First-principles data

formula, space group, theory, remark, static permittivity, measured
ZnRbCsTe, F-43m, PBEsol+D3(BJ), -, 14, -
chalcopyrite GaAgS2, -, PBEsol, doubtful, 10, static permittivity = 8.37 (chalcopyrite)
CaK2IBr3, Cm, PBEsol, -, 8, -
SrYCuSe3, Cmcm, PBEsol, doubtful, 16, -
cubic ZrBaO3, Pm-3m, r²SCAN, -, 54, static permittivity = 43 (cubic perovskite)
ZnCN2, R-3m, PBEsol, -, 16, -
Zn3AsBr2Cl, Pm, PBEsol, doubtful, 9, -
Cd2Mg2STe2Se, Amm2, r²SCAN, -, 9, -